Relaxed structures from a DFT study of these cases:
- bis(ethylcyclopentadienyl)ruthenium adsorbed on a full inhibitor layer of 1,2-ethanedithiol (bound by ethanedithiol → C2H5S2* + ½ H2; 3.4 per nm²) on bare TiN(100)
- the reaction [C2H4S2]H* + Ru(EtCp)2 → [C2H4S2]Ru(EtCp)* + EtCpH (Ru(EtCp)2 = bis(ethylcyclopentadienyl)ruthenium) at a full inhibitor layer of 1,2-ethanedithiol (bound by ethanedithiol → C2H5S2* + ½ H2; 3.4 per nm²) on bare TiN(100)
- bis(ethylcyclopentadienyl)ruthenium adsorbed on a full inhibitor layer of 1,2-ethanedithiol (bound by ethanedithiol → C2H5S2* + ½ H2; 3.4 per nm²), less one molecule per cell, on bare TiN(100)
- the reaction [C2H5S2]* + Ru(EtCp)2 → EtCp* + [C2H5S2]Ru(EtCp)* (Ru(EtCp)2 = bis(ethylcyclopentadienyl)ruthenium) at a full inhibitor layer of 1,2-ethanedithiol (bound by ethanedithiol → C2H5S2* + ½ H2; 3.4 per nm²), less one molecule per cell, on bare TiN(100)

They can include metastable forms and reference structures, such as a clean host or a free molecule. Learned potentials proposed many of the starting structures, and made any amorphous part.

A slab (C10H25N80S10Ti80), relaxed in r2SCAN+rVV10 with the first 80 atoms held:
205
Lattice="13.3585 0 0 0 13.3585 0 0 0 25" pbc="T T F"
N 0 0 6
N 6.679 0 6
Ti 4.676 0.668 6
Ti 11.355 0.668 6
N 2.672 1.336 6
N 9.351 1.336 6
Ti 0.668 2.004 6
Ti 7.347 2.004 6
N 5.343 2.672 6
N 12.023 2.672 6
Ti 3.34 3.34 6
Ti 10.019 3.34 6
N 1.336 4.008 6
N 8.015 4.008 6
Ti 6.011 4.676 6
Ti 12.691 4.676 6
N 4.008 5.343 6
N 10.687 5.343 6
Ti 2.004 6.011 6
Ti 8.683 6.011 6
N 0 6.679 6
N 6.679 6.679 6
Ti 4.676 7.347 6
Ti 11.355 7.347 6
N 2.672 8.015 6
N 9.351 8.015 6
Ti 0.668 8.683 6
Ti 7.347 8.683 6
N 5.343 9.351 6
N 12.023 9.351 6
Ti 3.34 10.019 6
Ti 10.019 10.019 6
N 1.336 10.687 6
N 8.015 10.687 6
Ti 6.011 11.355 6
Ti 12.691 11.355 6
N 4.008 12.023 6
N 10.687 12.023 6
Ti 2.004 12.691 6
Ti 8.683 12.691 6
Ti 0 0 8.112
Ti 6.679 0 8.112
N 4.676 0.668 8.112
N 11.355 0.668 8.112
Ti 2.672 1.336 8.112
Ti 9.351 1.336 8.112
N 0.668 2.004 8.112
N 7.347 2.004 8.112
Ti 5.343 2.672 8.112
Ti 12.023 2.672 8.112
N 3.34 3.34 8.112
N 10.019 3.34 8.112
Ti 1.336 4.008 8.112
Ti 8.015 4.008 8.112
N 6.011 4.676 8.112
N 12.691 4.676 8.112
Ti 4.008 5.343 8.112
Ti 10.687 5.343 8.112
N 2.004 6.011 8.112
N 8.683 6.011 8.112
Ti 0 6.679 8.112
Ti 6.679 6.679 8.112
N 4.676 7.347 8.112
N 11.355 7.347 8.112
Ti 2.672 8.015 8.112
Ti 9.351 8.015 8.112
N 0.668 8.683 8.112
N 7.347 8.683 8.112
Ti 5.343 9.351 8.112
Ti 12.023 9.351 8.112
N 3.34 10.019 8.112
N 10.019 10.019 8.112
Ti 1.336 10.687 8.112
Ti 8.015 10.687 8.112
N 6.011 11.355 8.112
N 12.691 11.355 8.112
Ti 4.008 12.023 8.112
Ti 10.687 12.023 8.112
N 2.004 12.691 8.112
N 8.683 12.691 8.112
N -0.001 0.002 10.243
Ti 4.674 0.65 10.233
Ti 11.349 0.664 10.23
N 2.677 1.338 10.242
N 9.35 1.334 10.248
Ti 0.686 2.026 10.222
Ti 7.346 1.983 10.243
N 5.339 2.674 10.241
N 12.019 2.674 10.249
Ti 3.309 3.338 10.237
Ti 10.003 3.361 10.238
N 8.013 3.997 10.247
Ti 6.043 4.694 10.237
Ti 12.706 4.676 10.248
N 4.008 5.34 10.239
N 10.689 5.342 10.249
Ti 1.984 6.012 10.229
Ti 8.672 5.995 10.237
Ti 4.686 7.339 10.213
Ti 11.36 7.339 10.218
N 2.676 8.01 10.228
N 9.354 8.012 10.236
Ti 0.674 8.695 10.228
Ti 7.349 8.669 10.223
N 5.348 9.356 10.239
Ti 3.331 10.018 10.215
Ti 10.025 10.025 10.246
N 8.015 10.679 10.245
Ti 12.707 11.328 10.224
N 10.689 12.021 10.248
Ti 2.01 12.701 10.218
Ti 8.658 12.68 10.227
N 6.672 0 10.263
N 1.333 4.016 10.256
N 6.684 6.68 10.252
N 13.355 6.687 10.267
N 12.025 9.345 10.26
N 1.344 10.691 10.258
Ti 6.024 11.378 10.257
N 4.006 12.017 10.261
Ti 9.352 1.326 12.244
Ti 5.344 2.665 12.223
Ti 12.028 2.664 12.244
Ti 4.015 5.347 12.223
Ti 9.354 8.009 12.224
Ti 5.359 9.339 12.223
Ti 10.701 12.008 12.243
Ti 13.352 13.353 12.23
N 4.657 0.67 12.321
Ti 2.664 1.363 12.321
N 0.655 1.992 12.324
Ti 8.001 4.019 12.329
Ti 10.685 5.337 12.327
N 2.01 6.022 12.324
N 8.692 6.01 12.334
Ti 13.331 6.718 12.32
N 4.678 7.342 12.307
N 11.315 7.332 12.256
Ti 2.683 8.019 12.291
N 0.715 8.703 12.299
N 7.355 8.69 12.326
N 3.377 9.974 12.266
Ti 8.007 10.701 12.324
Ti 3.971 11.995 12.324
N 1.983 12.731 12.26
N 8.7 12.689 12.331
N 11.354 0.665 12.388
N 7.341 1.997 12.351
N 10.024 3.326 12.362
N 3.344 3.355 12.354
Ti 1.339 4.039 12.434
N 5.993 4.675 12.377
N 12.682 4.682 12.351
Ti 6.687 6.686 12.418
Ti 12.058 9.353 12.373
N 10.033 10.011 12.38
Ti 1.356 10.692 12.37
N 5.992 11.342 12.389
N 12.698 11.357 12.38
Ti 6.653 13.357 12.436
H 3.993 3.459 14.629
H 10.196 8.077 14.555
S 2.322 11.502 14.589
S 12.58 8.372 14.67
H 5.38 11.485 14.834
S 6.64 0.183 14.913
S 0.953 4.098 14.866
S 6.825 7.102 14.857
S 2.827 7.718 14.885
H 4.012 0.767 15.048
S 2.809 1.394 15.015
H 6.928 2.651 15.003
S 7.943 3.543 14.968
S 10.906 5.198 15.005
S 8.343 10.635 14.981
H 12.262 5.027 15.085
H 8.183 9.297 15.117
H 4.448 9.425 15.115
H 5.439 5.151 15.179
H 1.541 7.916 15.275
C 10.943 8.016 15.36
C 3.487 3.026 15.495
C 5.956 11.999 15.604
C 3.578 9.16 15.721
C 6.196 5.662 15.78
C 2.392 3.953 15.982
C 2.659 10.346 15.96
H 2.82 4.948 16.139
C 10.781 6.686 16.059
H 10.692 8.816 16.061
C 7.265 4.678 16.231
C 7.015 11.084 16.175
H 4.22 2.847 16.287
H 1.694 10.003 16.344
H 5.266 12.265 16.411
H 9.781 6.642 16.495
H 6.579 10.14 16.512
H 8.127 5.207 16.637
H 5.695 6.044 16.675
H 3.955 8.788 16.677
H 3.117 10.956 16.744
H 2 3.596 16.937
H 11.514 6.556 16.855
H 6.881 4.02 17.015
H 7.524 11.562 17.013

A slab (C24H43N80RuS10Ti80), relaxed in r2SCAN+rVV10 with the first 80 atoms held:
238
Lattice="13.3585 0 0 0 13.3585 0 0 0 30" pbc="T T F"
N 0 0 6
N 6.679 0 6
Ti 4.676 0.668 6
Ti 11.355 0.668 6
N 2.672 1.336 6
N 9.351 1.336 6
Ti 0.668 2.004 6
Ti 7.347 2.004 6
N 5.343 2.672 6
N 12.023 2.672 6
Ti 3.34 3.34 6
Ti 10.019 3.34 6
N 1.336 4.008 6
N 8.015 4.008 6
Ti 6.011 4.676 6
Ti 12.691 4.676 6
N 4.008 5.343 6
N 10.687 5.343 6
Ti 2.004 6.011 6
Ti 8.683 6.011 6
N 0 6.679 6
N 6.679 6.679 6
Ti 4.676 7.347 6
Ti 11.355 7.347 6
N 2.672 8.015 6
N 9.351 8.015 6
Ti 0.668 8.683 6
Ti 7.347 8.683 6
N 5.343 9.351 6
N 12.023 9.351 6
Ti 3.34 10.019 6
Ti 10.019 10.019 6
N 1.336 10.687 6
N 8.015 10.687 6
Ti 6.011 11.355 6
Ti 12.691 11.355 6
N 4.008 12.023 6
N 10.687 12.023 6
Ti 2.004 12.691 6
Ti 8.683 12.691 6
Ti 0 0 8.112
Ti 6.679 0 8.112
N 4.676 0.668 8.112
N 11.355 0.668 8.112
Ti 2.672 1.336 8.112
Ti 9.351 1.336 8.112
N 0.668 2.004 8.112
N 7.347 2.004 8.112
Ti 5.343 2.672 8.112
Ti 12.023 2.672 8.112
N 3.34 3.34 8.112
N 10.019 3.34 8.112
Ti 1.336 4.008 8.112
Ti 8.015 4.008 8.112
N 6.011 4.676 8.112
N 12.691 4.676 8.112
Ti 4.008 5.343 8.112
Ti 10.687 5.343 8.112
N 2.004 6.011 8.112
N 8.683 6.011 8.112
Ti 0 6.679 8.112
Ti 6.679 6.679 8.112
N 4.676 7.347 8.112
N 11.355 7.347 8.112
Ti 2.672 8.015 8.112
Ti 9.351 8.015 8.112
N 0.668 8.683 8.112
N 7.347 8.683 8.112
Ti 5.343 9.351 8.112
Ti 12.023 9.351 8.112
N 3.34 10.019 8.112
N 10.019 10.019 8.112
Ti 1.336 10.687 8.112
Ti 8.015 10.687 8.112
N 6.011 11.355 8.112
N 12.691 11.355 8.112
Ti 4.008 12.023 8.112
Ti 10.687 12.023 8.112
N 2.004 12.691 8.112
N 8.683 12.691 8.112
N 0 0.003 10.246
Ti 4.676 0.655 10.222
Ti 11.349 0.664 10.217
N 2.675 1.337 10.236
N 9.352 1.334 10.245
Ti 0.685 2.029 10.249
Ti 7.357 1.984 10.237
N 5.346 2.674 10.239
N 12.02 2.671 10.245
Ti 3.318 3.338 10.206
Ti 6.035 4.695 10.245
Ti 12.695 4.672 10.236
N 4.004 5.342 10.243
N 10.685 5.342 10.248
Ti 1.984 6.011 10.235
Ti 8.671 5.998 10.236
Ti 4.679 7.34 10.218
Ti 11.357 7.342 10.22
N 2.671 8.012 10.236
N 9.352 8.013 10.237
Ti 0.672 8.702 10.238
Ti 7.347 8.67 10.223
N 5.343 9.355 10.238
Ti 3.324 10.014 10.221
N 8.017 10.68 10.245
Ti 12.708 11.327 10.234
Ti 2.003 12.694 10.216
Ti 8.663 12.683 10.231
N 6.677 0 10.259
Ti 10.005 3.357 10.253
N 1.332 4.015 10.259
N 8.011 4 10.251
N 6.679 6.68 10.255
N 13.355 6.687 10.264
N 12.022 9.345 10.265
Ti 10.023 10.023 10.252
N 1.341 10.691 10.263
Ti 6.032 11.374 10.252
N 4.008 12.017 10.251
N 10.691 12.018 10.251
Ti 0.002 0.003 12.24
Ti 5.354 2.661 12.223
Ti 3.993 5.334 12.242
Ti 9.346 8.008 12.228
Ti 5.356 9.339 12.225
Ti 10.701 12.007 12.248
N 4.661 0.664 12.293
N 11.361 0.651 12.316
Ti 9.359 1.326 12.259
Ti 2.69 1.368 12.308
N 7.345 2.008 12.334
Ti 12.025 2.66 12.251
N 3.363 3.34 12.271
Ti 7.994 4.021 12.336
N 12.691 4.675 12.328
Ti 10.687 5.334 12.322
N 2 6.032 12.312
N 8.687 6.011 12.339
Ti 13.338 6.706 12.303
N 4.668 7.343 12.304
N 11.317 7.33 12.258
Ti 2.678 8.03 12.31
N 0.7 8.7 12.327
N 7.35 8.689 12.318
N 3.37 9.998 12.298
Ti 8.011 10.701 12.329
Ti 3.983 12.003 12.276
N 2 12.727 12.278
N 8.699 12.687 12.339
N 0.663 2.003 12.404
N 10.022 3.331 12.377
Ti 1.321 4.017 12.425
N 5.989 4.674 12.364
Ti 6.661 6.682 12.408
Ti 12.05 9.341 12.39
N 10.028 10.012 12.396
Ti 1.35 10.698 12.39
N 5.995 11.347 12.38
N 12.693 11.358 12.382
Ti 6.657 13.354 12.415
H 10.059 8.061 14.483
H 9.578 2.28 14.69
H 5.381 4.462 14.696
S 12.44 8.388 14.747
H 5.578 11.028 14.744
S 2.081 11.478 14.717
S 6.645 0.536 14.834
S 1.775 4.622 14.771
S 3.245 1.607 14.901
S 6.785 7.218 14.858
S 2.876 7.726 14.916
C 10.274 1.525 15.027
H 0.878 1.729 14.976
H 12.254 2.602 14.976
S 11.205 5.283 14.974
S 7.942 10.69 14.995
H 3.18 0.26 15.099
S 7.723 4.033 15.052
H 7.713 9.35 15.145
C 11.69 1.694 15.171
H 7.464 2.699 15.221
H 1.599 7.6 15.336
C 10.76 8.007 15.329
H 10.286 4.396 15.413
H 4.203 9.602 15.402
H 11.469 10.846 15.437
C 9.943 0.2 15.45
H 8.943 13.157 15.452
C 6.048 4.583 15.551
C 6.273 11.181 15.571
C 12.215 0.459 15.674
C 1.646 1.97 15.702
H 13.243 0.225 15.887
C 3.316 9.2 15.888
C 11.141 12.895 15.852
C 6.056 6.017 16.03
C 10.576 6.666 16.005
H 10.442 8.791 16.023
C 1.532 3.416 16.113
C 2.232 10.248 16.054
C 6.196 12.613 16.052
H 5.018 6.304 16.222
H 9.512 6.491 16.18
H 1.262 9.768 16.199
H 5.722 3.906 16.344
C 11.28 11.482 16.313
H 6.027 10.497 16.386
H 5.164 12.791 16.374
H 0.532 3.568 16.534
H 1.558 1.312 16.57
H 10.329 11.151 16.736
H 2.263 3.654 16.891
H 11.125 6.626 16.947
H 3.621 8.819 16.867
H 0.012 11.547 16.854
H 6.843 12.757 16.92
H 6.616 6.1 16.964
H 2.453 10.817 16.963
Ru 10.797 1.336 17.106
C 12.415 11.275 17.305
H 12.479 10.227 17.606
H 9.65 3.908 17.825
H 8.784 12.129 18.038
H 12.273 11.894 18.193
C 10.054 3.01 18.27
H 8.249 1.703 18.449
H 12.235 3.473 18.487
C 9.309 1.836 18.603
C 11.419 2.778 18.62
C 8.629 12.247 19.112
C 10.207 0.872 19.169
C 11.511 1.463 19.168
H 7.729 12.847 19.259
H 12.412 0.988 19.529
H 8.443 11.262 19.544
H 10.705 12.237 19.691
C 9.842 12.904 19.758
H 9.65 13.042 20.83

A slab (C24H43N80RuS10Ti80), relaxed in r2SCAN+rVV10 with the first 80 atoms held:
238
Lattice="13.3585 0 0 0 13.3585 0 0 0 30" pbc="T T F"
N 0 0 6
N 6.679 0 6
Ti 4.676 0.668 6
Ti 11.355 0.668 6
N 2.672 1.336 6
N 9.351 1.336 6
Ti 0.668 2.004 6
Ti 7.347 2.004 6
N 5.343 2.672 6
N 12.023 2.672 6
Ti 3.34 3.34 6
Ti 10.019 3.34 6
N 1.336 4.008 6
N 8.015 4.008 6
Ti 6.011 4.676 6
Ti 12.691 4.676 6
N 4.008 5.343 6
N 10.687 5.343 6
Ti 2.004 6.011 6
Ti 8.683 6.011 6
N 0 6.679 6
N 6.679 6.679 6
Ti 4.676 7.347 6
Ti 11.355 7.347 6
N 2.672 8.015 6
N 9.351 8.015 6
Ti 0.668 8.683 6
Ti 7.347 8.683 6
N 5.343 9.351 6
N 12.023 9.351 6
Ti 3.34 10.019 6
Ti 10.019 10.019 6
N 1.336 10.687 6
N 8.015 10.687 6
Ti 6.011 11.355 6
Ti 12.691 11.355 6
N 4.008 12.023 6
N 10.687 12.023 6
Ti 2.004 12.691 6
Ti 8.683 12.691 6
Ti 0 0 8.112
Ti 6.679 0 8.112
N 4.676 0.668 8.112
N 11.355 0.668 8.112
Ti 2.672 1.336 8.112
Ti 9.351 1.336 8.112
N 0.668 2.004 8.112
N 7.347 2.004 8.112
Ti 5.343 2.672 8.112
Ti 12.023 2.672 8.112
N 3.34 3.34 8.112
N 10.019 3.34 8.112
Ti 1.336 4.008 8.112
Ti 8.015 4.008 8.112
N 6.011 4.676 8.112
N 12.691 4.676 8.112
Ti 4.008 5.343 8.112
Ti 10.687 5.343 8.112
N 2.004 6.011 8.112
N 8.683 6.011 8.112
Ti 0 6.679 8.112
Ti 6.679 6.679 8.112
N 4.676 7.347 8.112
N 11.355 7.347 8.112
Ti 2.672 8.015 8.112
Ti 9.351 8.015 8.112
N 0.668 8.683 8.112
N 7.347 8.683 8.112
Ti 5.343 9.351 8.112
Ti 12.023 9.351 8.112
N 3.34 10.019 8.112
N 10.019 10.019 8.112
Ti 1.336 10.687 8.112
Ti 8.015 10.687 8.112
N 6.011 11.355 8.112
N 12.691 11.355 8.112
Ti 4.008 12.023 8.112
Ti 10.687 12.023 8.112
N 2.004 12.691 8.112
N 8.683 12.691 8.112
N 13.356 0.004 10.247
Ti 4.678 0.652 10.236
Ti 11.344 0.669 10.219
N 2.677 1.336 10.233
N 9.353 1.331 10.239
Ti 0.687 2.03 10.246
Ti 7.364 1.983 10.244
N 5.346 2.67 10.238
N 12.019 2.672 10.249
Ti 3.314 3.336 10.206
Ti 9.993 3.341 10.239
Ti 6.035 4.688 10.242
Ti 12.705 4.666 10.223
N 4.008 5.339 10.237
N 10.685 5.346 10.247
Ti 1.996 6.005 10.222
Ti 8.664 6.019 10.246
N 13.355 6.684 10.245
Ti 4.679 7.343 10.213
Ti 11.347 7.375 10.217
N 2.668 8.012 10.23
Ti 0.665 8.703 10.231
Ti 7.367 8.664 10.245
N 5.346 9.353 10.24
Ti 3.321 10.016 10.218
Ti 12.697 11.33 10.227
Ti 6.024 11.37 10.249
Ti 2.005 12.697 10.211
Ti 8.667 12.687 10.241
N 1.334 4.013 10.255
N 8.011 4.005 10.251
N 6.676 6.681 10.256
N 9.353 8.015 10.252
N 12.021 9.355 10.264
Ti 10.022 10.014 10.274
N 1.337 10.693 10.262
N 8.017 10.68 10.255
N 4.006 12.018 10.253
N 10.687 12.019 10.259
N 6.678 13.356 10.26
Ti 13.356 0.015 12.238
Ti 5.352 2.661 12.221
Ti 3.987 5.334 12.233
Ti 10.684 5.333 12.24
Ti 13.353 6.676 12.245
Ti 5.345 9.34 12.224
N 4.674 0.662 12.331
N 11.369 0.666 12.325
Ti 9.383 1.336 12.286
Ti 2.692 1.37 12.306
Ti 12.026 2.675 12.255
N 3.363 3.341 12.275
Ti 7.992 4.01 12.338
N 12.675 4.682 12.347
N 2.001 6.025 12.305
N 8.68 6.004 12.343
N 4.652 7.343 12.286
N 11.373 7.331 12.261
Ti 2.675 8.026 12.303
Ti 9.382 8.022 12.33
N 0.69 8.685 12.326
N 7.341 8.676 12.345
N 3.363 9.991 12.29
Ti 7.983 10.684 12.33
N 12.697 11.374 12.347
Ti 3.975 11.997 12.29
Ti 10.692 12.02 12.274
N 1.992 12.735 12.256
N 8.687 12.684 12.326
Ti 6.681 0.001 12.385
N 0.663 2.007 12.401
N 7.343 2.003 12.357
N 10.023 3.345 12.355
Ti 1.325 4.009 12.424
N 5.986 4.669 12.35
Ti 6.645 6.674 12.392
Ti 12.056 9.357 12.435
N 10.03 10.025 12.416
Ti 1.348 10.697 12.373
N 5.985 11.343 12.371
H 8.908 1.736 14.378
H 5.352 4.121 14.611
S 2.168 11.563 14.644
H 10.411 3.976 14.813
S 1.718 4.6 14.795
S 9.844 7.16 14.807
S 12.576 8.996 14.818
H 9.333 12.433 14.756
C 9.744 1.283 14.92
S 3.217 1.559 14.877
H 0.835 1.673 14.948
H 12.136 3.682 14.933
S 6.387 7.07 14.904
S 2.775 7.819 14.922
H 5.047 11.814 14.862
H 3.105 0.195 15.004
S 6.676 0.197 14.958
S 7.726 4.158 15.038
S 7.84 10.36 15.017
H 7.379 9.08 15.056
H 4.289 9.632 15.104
C 9.962 13.229 15.127
H 8.522 6.933 15.15
H 1.472 8.029 15.245
H 10.504 10.092 15.346
C 10.922 1.976 15.363
C 11.168 3.456 15.406
C 5.965 4.351 15.484
H 7.841 2.879 15.551
C 5.727 12.165 15.641
C 1.615 1.909 15.668
C 3.468 9.296 15.74
C 11.248 13.084 15.674
C 11.812 1.003 15.828
C 11.14 9.377 15.867
H 11.72 12.148 15.942
C 5.681 5.759 15.967
H 4.597 5.897 16.022
C 2.488 10.421 16.021
C 1.517 3.349 16.109
C 6.588 11.04 16.171
H 12.745 1.208 16.326
H 5.744 3.611 16.256
C 10.33 8.162 16.263
H 1.529 10.021 16.361
H 1.53 1.231 16.522
H 5.982 10.189 16.49
H 5.111 12.545 16.465
Ru 8.29 0.794 16.601
H 0.539 3.498 16.575
H 11.551 5.11 16.743
H 3.903 8.929 16.673
C 11.192 4.08 16.804
H 9.412 8.456 16.78
H 11.511 9.856 16.777
H 2.897 11.031 16.832
H 2.276 3.565 16.867
H 10.911 7.502 16.909
H 6.105 5.91 16.962
H 7.164 11.402 17.019
H 10.193 4.092 17.242
H 11.853 3.528 17.476
H 9.353 11.01 17.454
H 8.092 3.371 17.844
H 5.965 1.712 18.026
C 8.132 2.315 18.072
C 6.999 1.439 18.179
H 10.328 1.919 18.337
C 9.312 1.558 18.357
C 7.488 0.139 18.494
C 9.43 11.072 18.541
C 8.929 0.206 18.584
H 10.85 12.693 18.555
H 6.883 12.624 18.682
H 10.152 10.324 18.872
H 8.462 10.801 18.971
C 9.865 12.465 18.971
H 9.975 12.493 20.063
